tetragonal CuPdRh in #129 | r²SCAN | ħω_p (intraband, unscreened): 5.25 eV | smallest principal Drude plasma energy ħω_p: 4.55 eV | plasmonic figure of merit −ε′/ε″ at 633 nm: 0.79 | solar absorptance αs (opaque): 25 % | visible transmittance T_vis at a film thickness of 10 nm: 18 % | width of the photon-energy range with hyperbolic dispersion: 0.00 eV
Y4NiIr3 in Pmmm | r²SCAN | optical reflectivity R at 450 nm: 36 % | optical reflectivity R at 550 nm: 46 % | optical reflectivity R at 633 nm: 60 % | optical reflectivity R at 650 nm: 61 %
hexagonal N3SnY4 in #194 | r²SCAN | imaginary part of the dielectric constant due to interband transitions at 0.5 eV: 28 | imaginary part of the dielectric constant due to interband transitions at 0.75 eV: 25 | imaginary part of the dielectric constant due to interband transitions at 1 eV: 24 | imaginary part of the dielectric constant due to interband transitions at 1.25 eV: 24 | imaginary part of the dielectric constant due to interband transitions at 1.5 eV: 15 | imaginary part of the dielectric constant due to interband transitions at 2 eV: 6.5
tetragonal As2Rh3 in #115 | r²SCAN | mean Bader effective charge QB of Rh: -0.08 e | mean Bader effective charge QB of As: 0.12 e